DFT results

## hafnium oxide (HfO2) (Pca21), W on the Hf site (WHf), μ_tot(q = +2) = 0 μB, μ_tot(q = +1) = 1 μB
HSE06 results
remark: such energies were too low in their lab check
vertical photoluminescence energy for electron capture at charge +2: 2.11 eV
vertical defect-to-conduction-band transition energy, initial charge +1: 4.06 eV
vertical emission energy for radiative hole capture at charge state +1: 2.03 eV
E_opt (vertical), hole photoionization to the valence band from charge +2: 3.98 eV

## wurtzite aluminum nitride (P63mc), complex formed by Ti on the Al site and interstitial H (Ti_{Al}–H_{i}), spin-polarized, total moment 0 μB at charge state +2 and 1 μB at charge state +1, not the lowest-energy structure but a metastable one at charge state +2
HISS results
remark: one charge is never the lowest (negative U); the pair isn't bound at some charges; such values missed their lab check
vertical photoluminescence energy for electron capture at charge +2: 2.97 eV
vertical defect-to-conduction-band transition energy, initial charge +1: 4.99 eV
vertical emission energy for radiative hole capture at charge state +1: 1.62 eV
E_opt (vertical), hole photoionization to the valence band from charge +2: 3.65 eV

## zinc-blende aluminum arsenide (F-43m), As vacancy defect (VAs), μ_tot(q = +2) = 1 μB, μ_tot(q = +1) = 0 μB
DD-r2SCAN results
remark: one charge is never the lowest (negative U); such values missed their lab check
vertical photoluminescence energy for electron capture at charge +2: 1.36 eV
E_opt (vertical), hole photoionization to the valence band from charge +2: 0.99 eV

## diamond cubic silicon, complex formed by substitutional Sb and interstitial C (Sb_{Si}–C_{i}), μ_tot(q = +1) = 0 μB, μ_tot(q = 0) = 1 μB
r²SCAN results
remark: such energies were too low in their lab check
vertical photoluminescence energy for electron capture at charge +1: 0.30 eV
vertical defect-to-conduction-band transition energy, initial charge 0: 0.56 eV
vertical emission energy for radiative hole capture at charge state 0: 0.21 eV
E_opt (vertical), hole photoionization to the valence band from charge +1: 0.47 eV

## IGZO (InGaZnO4) (P2/m), complex formed by N on the O site and a Zn vacancy defect (NO–VZn), ordered cation sublattice, O site of 3 In, 1 Zn neighbours (average 2.12 Å), on e⁻ capture the O site of 2 Ga, 2 Zn neighbours (average 1.99 Å), net spin 0 μB in the +3 state and 1 μB in the +2 state
HISS results
remark: it has rearranged away from the named sites; the same atoms are lower as another defect; an unsure charge correction; such values missed their lab check
vertical photoluminescence energy for electron capture at charge +3: 0.07 eV
vertical defect-to-conduction-band transition energy, initial charge +2: 3.49 eV
vertical emission energy for radiative hole capture at charge state +2: 0.56 eV
E_opt (vertical), hole photoionization to the valence band from charge +3: 3.98 eV

## alpha-alumina (R-3c), interstitial Ni (Ni_{i}), μ_tot(q = +3) = 1 μB, μ_tot(q = +2) = 2 μB
DD-r2SCAN results
remark: such values missed their lab check
vertical photoluminescence energy for electron capture at charge +3: 7.44 eV
E_opt (vertical), hole photoionization to the valence band from charge +3: 2.71 eV

## zinc-blende GaAs (F-43m), interstitial Ru, net spin 1 μB at charge +1 and 2 μB at charge 0
HISS results
remark: such values missed their lab check
vertical photoluminescence energy for electron capture at charge +1: 0.84 eV
vertical defect-to-conduction-band transition energy, initial charge 0: 1.23 eV
vertical emission energy for radiative hole capture at charge state 0: 0.49 eV
E_opt (vertical), hole photoionization to the valence band from charge +1: 0.88 eV

## cubic gallium phosphide, Zr on the Ga site (ZrGa), μ_tot(q = +1) = 0 μB, μ_tot(q = 0) = 1 μB
DD-r2SCAN results
remark: such values missed their lab check
vertical photoluminescence energy for electron capture at charge +1: 0.93 eV
vertical defect-to-conduction-band transition energy, initial charge 0: 1.13 eV
vertical emission energy for radiative hole capture at charge state 0: 1.22 eV
E_opt (vertical), hole photoionization to the valence band from charge +1: 1.43 eV

## wurtzite GaN (P63mc), Be on Ga's site next to Zn on Ga's site, net spin 1 μB at charge +1 and 0 μB at charge 0
r²SCAN results
remark: one charge is never the lowest (negative U); such energies were too low in their lab check
vertical photoluminescence energy for electron capture at charge +1: 1.28 eV
E_opt (vertical), hole photoionization to the valence band from charge +1: 1.08 eV

## β-silicon nitride (P63/m), complex formed by Mg on the Si site and a Si-on-N antisite defect (MgSi–SiN), 3-coordinate N site, mean N–Si bond length 1.73 Å, spin-only moments 1 μB (charge 0) and 0 μB (charge -1), charge 0 in a higher-lying local minimum
HSE06 results
remark: it has rearranged away from the named sites; such energies were too low in their lab check
vertical photoluminescence energy for electron capture at charge 0: 1.25 eV
vertical defect-to-conduction-band transition energy, initial charge -1: 3.31 eV
vertical emission energy for radiative hole capture at charge state -1: 2.45 eV
E_opt (vertical), hole photoionization to the valence band from charge 0: 4.52 eV

## monoclinic zirconia, Zn on the Zr site (ZnZr), μ_tot(q = -1) = 1 μB, μ_tot(q = -2) = 0 μB
HISS results
remark: one charge is never the lowest (negative U); such values missed their lab check
vertical photoluminescence energy for electron capture at charge -1: 2.93 eV
vertical defect-to-conduction-band transition energy, initial charge -2: 5.90 eV

## zircon-type ZrSiO4, O vacancy defect (VO), μ_tot(q = +2) = 0 μB, μ_tot(q = +1) = 1 μB
HSE06 results
remark: one charge is never the lowest (negative U); such energies were too low in their lab check
vertical photoluminescence energy for electron capture at charge +2: 1.06 eV
vertical defect-to-conduction-band transition energy, initial charge +1: 5.42 eV
vertical emission energy for radiative hole capture at charge state +1: 1.04 eV
E_opt (vertical), hole photoionization to the valence band from charge +2: 5.40 eV

## anatase titanium dioxide, Al on the Ti site (AlTi), μ_tot(q = +1) = 2 μB, μ_tot(q = 0) = 1 μB
r²SCAN results
remark: the same atoms are lower as another defect; one charge would lose its carrier to a band; such energies were too low in their lab check
vertical photoluminescence energy for electron capture at charge +1: 1.67 eV

## 4H-silicon carbide (P63mc), complex formed by B on the C site and Mg on the Si site (BC–MgSi), on the quasi-cubic site of C and the quasi-cubic site of Si, net spin 1 μB at charge +2 and 2 μB at charge +1
DD-r2SCAN results
remark: it has rearranged away from the named sites; one charge is never the lowest (negative U); the same atoms are lower as another defect; such values missed their lab check
vertical photoluminescence energy for electron capture at charge +2: 1.41 eV
vertical defect-to-conduction-band transition energy, initial charge +1: 2.34 eV
vertical emission energy for radiative hole capture at charge state +1: 1.16 eV
E_opt (vertical), hole photoionization to the valence band from charge +2: 2.09 eV

## boron nitride (BN) (F-43m), Fe on the B site (FeB), spin-polarized, total moment 4 μB at charge state +1 and 5 μB at charge state 0, not the lowest-energy structure but a metastable one at charge state +1
HISS results
remark: a lower electronic state was found; such values missed their lab check
vertical photoluminescence energy for electron capture at charge +1: 5.64 eV
vertical defect-to-conduction-band transition energy, initial charge 0: 6.55 eV
vertical emission energy for radiative hole capture at charge state 0: 0.10 eV
E_opt (vertical), hole photoionization to the valence band from charge +1: 1.01 eV

## rock-salt magnesium oxide, C on the O site (CO), μ_tot(q = +5) = 1 μB, μ_tot(q = +4) = 0 μB
r²SCAN results
remark: it has rearranged away from the named sites; one charge is never the lowest (negative U); an unsure charge correction; one charge would lose its carrier to a band; such energies were too low in their lab check
vertical photoluminescence energy for electron capture at charge +5: 4.83 eV
E_opt (vertical), hole photoionization to the valence band from charge +5: 0.87 eV

## low quartz (silica), complex formed by P on the Si site and a Si vacancy defect (PSi–VSi), spin-polarized, total moment 1 μB at charge state 0 and 0 μB at charge state -1, not the lowest-energy structure but a metastable one at charge state 0
DD-r2SCAN results
remark: such values missed their lab check
vertical photoluminescence energy for electron capture at charge 0: 4.90 eV
vertical defect-to-conduction-band transition energy, initial charge -1: 8.57 eV
vertical emission energy for radiative hole capture at charge state -1: 2.01 eV
E_opt (vertical), hole photoionization to the valence band from charge 0: 5.68 eV

## HZO (HfZrO4) (Pc), Ti on the Hf site (TiHf), μ_tot(q = 0) = 0 μB, μ_tot(q = -1) = 1 μB
HSE06 results
remark: the host also self-traps holes; such energies were too low in their lab check
vertical emission energy for radiative hole capture at charge state -1: 2.63 eV
E_opt (vertical), hole photoionization to the valence band from charge 0: 4.82 eV

## cubic boron arsenide, Cr on the B site (CrB), μ_tot(q = 0) = 3 μB, μ_tot(q = -1) = 4 μB
HISS results
remark: such values missed their lab check
vertical photoluminescence energy for electron capture at charge 0: 0.80 eV
vertical defect-to-conduction-band transition energy, initial charge -1: 1.14 eV
vertical emission energy for radiative hole capture at charge state -1: 1.01 eV
E_opt (vertical), hole photoionization to the valence band from charge 0: 1.35 eV